DFT results

| compound | symmetry | theory | remark | formation energy [eV per atom] |
|---|---|---|---|---|
| YAuP | P$\bar{6}$m2 | r²SCAN | - | -1.06 |
| AgHgPO$_{4}$ | Pc | r2SCAN+D3(BJ)-ATM | doubtful: it includes the strain energy of another functional's geometry | -1.36 |
| MgPdTe | F-43m | r²SCAN | - | -0.75 |
| MgSnNi$_{2}$ | Fm$\bar{3}$m | r2SCAN-L | - | -0.24 |
| Cd$_{3}$Hg$_{3}$Se$_{5}$Te | P3m1 | r²SCAN | - | -0.48 |
| ZrSi$_{3}$C$_{4}$ | P$\bar{4}$m2 | GGA-PBEsol | - | -0.06 |
| ordered BaSi$_{0.5}$Ge$_{0.5}$O$_{3}$ | P2$_{1}$ | DFT-LDA | doubtful: it includes the strain energy of another functional's geometry | -2.95 |
| AgTaCl$_{6}$ | R$\bar{3}$ | r²SCAN | - | -1.36 |
| RbK2NbO4 | I-42m, No. 121 | DFT-LDA | doubtful: it includes the strain energy of another functional's geometry | -2.36 |
| BaSrAuGa | R3m | GGA-PBEsol | - | -0.53 |
| Sn$_{5}$GeAs$_{6}$ | Cm | r2SCAN+rVV10 | doubtful: it includes the strain energy of another functional's geometry | -0.07 |
| Pt2AgS3 | P-3m1 | r²SCAN | - | -0.44 |
| Ag$_{2}$ZnCl$_{4}$ | I$\bar{4}$ | r2SCAN+D4 | - | -0.96 |
| CaCd$_{2}$Ag$_{2}$ | I4/mmm | MS-B86bl | - | -0.16 |
| PbCdSe2 | Pmc21 | HSE | - | -0.59 |
| Be$_{2}$AgGaSe$_{4}$ | I$\bar{4}$2m | GGA-PBEsol | - | -0.55 |
| ScYO$_{2}$ | R$\bar{3}$m | GGA-PBEsol | - | -2.89 |
| SrHfF$_{6}$ | Fm$\bar{3}$m | GGA-PBEsol | - | -3.91 |
| YGe$_{3}$ | Pm$\bar{3}$m | r²SCAN | - | -0.34 |
| Y$_{2}$CSe | P6$_{3}$/mmc | mBEEF | - | -1.36 |
| ZrSc$_{7}$Sn$_{4}$ | I$\bar{4}$2m | HSE | - | -0.66 |
| ordered Rb$_{2}$S$_{0.5}$Se$_{0.5}$ | R$\bar{3}$m | PET-OMAD-S (machine-learned potential) | - | -1.04 |
| YScAg$_{4}$ | C2/m | PET-OMat-S (machine-learned potential) | - | -0.32 |
| AlSe | R$\bar{3}$m | r2SCAN+D3(BJ) | - | -0.81 |